Tl2PbNpCl8 (P2/m)
functional: r2SCAN+U
net moment: 0.25 μB per atom

Sr13Mn8O30 (P-1)
functional: r2SCAN+U
net moment: 0.00 μB per atom